galena (PbS) (Fm-3m), interstitial H, with the pure elements as reservoirs | hybrid DFT (HSE06) (remark: not checked against measurements) | defect formation enthalpy with the Fermi energy at midgap 0.86 eV | thermodynamically stable charge state at E<sub>F</sub> = E<sub>VBM</sub> + E<sub>g</sub>/2 1 e | E<sub>f</sub>(q = +1, E<sub>F</sub> = E<sub>VBM</sub>) 0.45 eV | E<sub>f</sub>(q = -1, E<sub>F</sub> = E<sub>VBM</sub>) 1.91 eV
tetragonal ordered Mg<sub>0.5</sub>Zn<sub>0.5</sub>Se (No. 115), Ir replacing Zn, chemically ordered alloy, elemental reservoirs (Δμ<sub>i</sub> = 0 for all species) | rev-vdW-DF2 with HSE06 band edges (remark: not checked against measurements) | defect formation enthalpy with the Fermi energy at midgap 4.00 eV | thermodynamically stable charge state at E<sub>F</sub> = E<sub>VBM</sub> + E<sub>g</sub>/2 0.00 e
cubic ordered AlSb<sub>0.75</sub>As<sub>0.25</sub> (No. 215), F replacing Sb, chemically ordered alloy, elemental reservoirs (Δμ<sub>i</sub> = 0 for all species) | r2SCAN+rVV10 with HSE06 band edges (remark: not checked against measurements) | defect formation enthalpy with the Fermi energy at midgap -2.09 eV | thermodynamically stable charge state at E<sub>F</sub> = E<sub>VBM</sub> + E<sub>g</sub>/2 0.00 e
monoclinic BiSbTe<sub>3</sub> (No. 10), C replacing Bi, chemically ordered alloy, elemental reservoirs (Δμ<sub>i</sub> = 0 for all species) | hybrid DFT (HSE06) (remark: an unsure finite-size correction; not checked against measurements) | defect formation enthalpy with the Fermi energy at midgap 4.66 eV | thermodynamically stable charge state at E<sub>F</sub> = E<sub>VBM</sub> + E<sub>g</sub>/2 0.00 e | E<sub>f</sub>(q = +1, E<sub>F</sub> = E<sub>VBM</sub>) 4.35 eV | E<sub>f</sub>(q = 0, E<sub>F</sub> = E<sub>VBM</sub>) 4.66 eV | E<sub>f</sub>(q = -1, E<sub>F</sub> = E<sub>VBM</sub>) 5.19 eV
HfZrO4 (P21), interstitial Li, an ordered alloy, with the pure elements as reservoirs | r2SCAN with HSE06 band edges (remark: a lower state may be missing; not checked against measurements) | defect formation enthalpy with the Fermi energy at midgap -0.56 eV | thermodynamically stable charge state at E<sub>F</sub> = E<sub>VBM</sub> + E<sub>g</sub>/2 1 e
monoclinic ordered Ga<sub>0.125</sub>Al<sub>0.875</sub>N (No. 8), Li replacing Al, ordered compound, not a random alloy, Wyckoff site 2a, 4 × N at d<sub>avg</sub> = 1.90 Å, Δμ<sub>i</sub> = 0 for every element i (relative to the pure element) | rev-vdW-DF2 with HSE06 band edges (remark: a lower state may be missing; not checked against measurements) | defect formation enthalpy with the Fermi energy at midgap 3.86 eV | thermodynamically stable charge state at E<sub>F</sub> = E<sub>VBM</sub> + E<sub>g</sub>/2 -2 e
rhombohedral barium metatitanate (No. 160), Pb replacing Ba, chemical potentials referenced to the elemental phases | hybrid DFT (HSE06) (remark: not checked against measurements) | defect formation enthalpy with the Fermi energy at midgap 4.43 eV | thermodynamically stable charge state at E<sub>F</sub> = E<sub>VBM</sub> + E<sub>g</sub>/2 0.00 e | E<sub>f</sub>(q = +2, E<sub>F</sub> = E<sub>VBM</sub>) 3.18 eV | E<sub>f</sub>(q = 0, E<sub>F</sub> = E<sub>VBM</sub>) 4.43 eV
cubic scandium sesquioxide, Ta at an interstitial site, chemical potentials referenced to the elemental phases | rev-vdW-DF2 with HSE06 band edges (remark: a lower state may be missing; an unsure finite-size correction; not checked against measurements) | defect formation enthalpy with the Fermi energy at midgap 3.23 eV | thermodynamically stable charge state at E<sub>F</sub> = E<sub>VBM</sub> + E<sub>g</sub>/2 4 e